DFT results

- Mg solute at the Σ5(310)[001] STGB in fcc Cu, solute on the Cu site 3.3 Å away from the interface plane, boundary area of 0.81 nm² per solute atom: DFT (r2SCAN) (remark: this method missed its lab check) E_seg vs. substitutional solute in bulk Cu (E_seg < 0: segregation favored) 0.03 eV